Simulation summary

compound; symmetry; theory; remark; bulk modulus [GPa]
Zn2TaSi; P4/mmm, #123; PET-OMat-S (machine-learned potential); -; 132
IrScMgGe; F-43m, #216; GGA-PBEsol; -; 134
Al2Mg3O6; R3m, #160; MACE-MPA-0+D3(BJ) (machine-learned potential); -; 159
AlCdMgCa3; I4/mmm, #139; PET-MAD-S 1.6 (machine-learned potential); -; 31
Ti2MoAu; Fm-3m; MACE-MPA-0 (machine-learned potential); -; 191
CdHgZn2Te4; Cm; GGA-PBEsol; -; 46
Ba3Mg2CdO6; C2; GGA-PBEsol; -; 81
CuBa2O2I; R-3m, #166; PET-OMAD-S (machine-learned potential); -; 41
Pb2GeSiO8; C2/m, #12; SevenNet-0+D3(BJ) (machine-learned potential); -; 188
ZrWC2; P-6, #174; PET-OMat-S (machine-learned potential); -; 243
Co3Sr2Ge; R-3m, #166; r²SCAN; doubtful: it relaxed to a cell whose proportions differ from the given one's by over 8%; 60
VMoNi10; P-1; GGA-PBEsol; -; 243
CuCdBa; P-6m2, #187; GGA-PBEsol; -; 36
TiHf3P4; P3m1, #156; HSE; -; 153
Sn4Se5S3; Cm; GGA-PBEsol; -; 37
AlWS4; P2_1/c, #14; r²SCAN; -; 78
Al4Se3S3; P1; GGA-PBEsol; -; 31
Cs3F2Cl; P-3m1, #164; GGA-PBEsol; -; 21
GaAuTi; F-43m, #216; PET-OMat-S (machine-learned potential); -; 116
VZr2C3; I4/mmm, #139; PET-OMat-S (machine-learned potential); -; 219
AlGaIr2; P4/mmm, #123; GGA-PBEsol; -; 247
Ru2LaGeP; I4mm, #107; GGA-PBEsol; -; 139
ReOs; Pmma; r²SCAN; -; 420
GaInSc2O6; P-3m1, #164; SG4; -; 166